First-principles data

D022 NbPd₃, (112) facet by learned potential, on a structure that it relaxed and DFT didn't → adsorption energy of C by a learned potential, on a structure that it relaxed and DFT didn't 2.69 eV, adsorption energy of CH3 by a learned potential, on a structure that it relaxed and DFT didn't 0.16 eV, adsorption energy of C less that of CH3 by a learned potential, on a structure that it relaxed and DFT didn't 2.53 eV
Po₂O₃(SO₄) (Pmn2₁), Bi atom occupying a Po lattice site by the study of a defect (r²SCAN+rVV10, against HSE06's band edges, with one trapped carrier's self-interaction removed) → defect's formation energy in mid-gap, under the growth that favours it 0.40 eV
La2O2Se (P-3m1) by DFT-HSE06 → theoretical least direct gap 3.62 eV
orthorhombic ZnGeN2 (Pna21), (010) surface by HSE06, with the vacuum from r²SCAN+rVV10 → ionisation energy by HSE06 6.83 eV, electron affinity by HSE06 at the most stable face 3.39 eV
PbHgCl₆ (C2) by r²SCAN+rVV10 → density 4.66 g/cm³, energy above competing phases 55 meV/atom, cohesive energy 2.33 eV/atom
PbAlF₅ (P2/c) by DFT-r2SCAN → density 6.20 g/cm³, energy above competing phases 25 meV/atom, cohesive energy 4.85 eV/atom
La₃Ti₂N₆ (I4/mmm) by DFT-r2SCAN → magnetic moment 0.00 μB/atom
Rb₂ScInO₄ (P2/m) by the study of doping limits (r²SCAN, against HSE06's band edges) → p-type doping limit above the valence-band top 0.74 eV, n-type doping limit below the conduction-band bottom 1.28 eV